Computed values

Calculations on L12 Pt3Sn(110) surface (Pm-3m, #221) (top layer half a plane of Pt, then PtSn) with DFT (r2SCAN) yield a work function φ of 4.57 eV.
Calculations on the (100) face of Ca2MgRh4Ge3 (calcium magnesium rhodium germanide) (P-4m2, #115) (top layer CaMgRh2Ge, then CaRh2Ge2) with DFT (r2SCAN) yield a work function φ of 3.69 eV.